Simulation summary

Crystal & Case & Theory & Remark & Result \\
\hline
bare Ru(0001) & C atom (in CH3; bonded to 3 H, and to 3 Ru of the surface; one of 2 alike) of reacted InMe3 (split into CH3In (on Ru) and 2 × CH3 (on Ru)), coverage 0.99 per nm² & r2SCAN ΔSCF on r2SCAN+rVV10 geometries & not checked against measurements; other products may be lower & core-level C 1s binding-energy shift (relative to C bonded to 3 H and In in gaseous InMe3, after adding the adsorbate-free surface's work function) -0.14 eV; initial-state part of the C 1s shift (relative to C bonded to 3 H and In in gaseous InMe3, after adding the adsorbate-free surface's work function) 2.68 eV; final-state (screening) part of the C 1s shift (relative to C bonded to 3 H and In in gaseous InMe3, after adding the adsorbate-free surface's work function) -2.82 eV \\
adsorbate-free Rh (111) facet & C atom (in C4H13NSi2; bonded to 3 H and Si; one of 4 alike) of reacted SiMe3(NHSiMe3) (split into C4H13NSi2 (on Rh) and 2 × CH3 (on Rh)), surface coverage 1.01 nm⁻² & PBEsol ΔSCF on r2SCAN+rVV10 geometries & not checked against measurements; other products may be lower; the hole is probably overscreened in this small cell & core-level C 1s binding-energy shift (relative to C bonded to 3 H and Si in gaseous SiMe3(NHSiMe3), after adding the adsorbate-free surface's work function) -0.17 eV \\
amorphous SiO2 with 4.1 OH per nm² & C atom (in CH3Al; bonded to 3 H and Al) of the adsorbed product of the step O-H* + O-AlMe2* → (O)2AlMe* + CH4 (earlier: AlMe3 monomer binds at O-H and loses Me as CH4), coverage 0.69 per nm² & r2SCAN ΔSCF on r2SCAN+rVV10 geometries & not checked against measurements; one small patch, and a learned potential made the glass; the surface is metastable, as it has a lower form; the product may have lower forms & core-level C 1s binding-energy shift (relative to C bonded to 3 H and Al in gaseous AlMe3) 0.68 eV; initial-state part of the C 1s shift (relative to C bonded to 3 H and Al in gaseous AlMe3) 1.11 eV; final-state (screening) part of the C 1s shift (relative to C bonded to 3 H and Al in gaseous AlMe3) -0.43 eV \\
amorphous Al$_2$O$_3$ with a surface fluorine density of 7.2 nm⁻² & C atom (bonded to H, O and 2 C) of intact adsorbed iPrOH, surface coverage 0.90 nm⁻² & PBEsol ΔSCF on r2SCAN+rVV10 geometries & not checked against measurements; one small patch, and a learned potential made the glass; the surface is metastable, as it has a lower form & core-level C 1s binding-energy shift (relative to C bonded to H, O and 2 C in gaseous iPrOH) 1.11 eV \\
hydroxylated ($\bar{1}$11) surface of monoclinic HfO$_2$ with 2.3 terminal and 2.3 bridging OH groups per nm² & C atom (bonded to 3 H and C; 1.9 Å above the adsorbate-free surface's top heavy atom) of intact adsorbed ZnEt2, surface coverage 0.76 nm⁻² & r2SCAN ΔSCF on r2SCAN+rVV10 geometries & not checked against measurements & core-level C 1s binding-energy shift (relative to C bonded to 3 H and C in gaseous ZnEt2) -1.19 eV; initial-state part of the C 1s shift (relative to C bonded to 3 H and C in gaseous ZnEt2) -0.06 eV; final-state (screening) part of the C 1s shift (relative to C bonded to 3 H and C in gaseous ZnEt2) -1.13 eV \\
bare Si(100), with buckled dimers (p(2×2)) & C atom (bonded to 2 O and C, and to Si of the surface) of intact adsorbed EtCOOH, coverage 0.85 per nm² & r2SCAN ΔSCF on r2SCAN+rVV10 geometries & not checked against measurements & core-level C 1s binding-energy shift (relative to C bonded to 2 O and C in gaseous EtCOOH) -3.36 eV; initial-state part of the C 1s shift (relative to C bonded to 2 O and C in gaseous EtCOOH) 0.01 eV; final-state (screening) part of the C 1s shift (relative to C bonded to 2 O and C in gaseous EtCOOH) -3.37 eV \\
adsorbate-free Mo (110) facet & C atom (bonded to H and 2 C, and to 2 Mo of the surface) of intact adsorbed aniline, surface coverage 0.89 nm⁻² & RPBE ΔSCF on r2SCAN+rVV10 geometries & not checked against measurements & core-level C 1s binding-energy shift (relative to C bonded to H and 2 C in gaseous aniline, 1.39 and 1.39 Å from its heavy neighbours, after adding the adsorbate-free surface's work function) -0.90 eV \\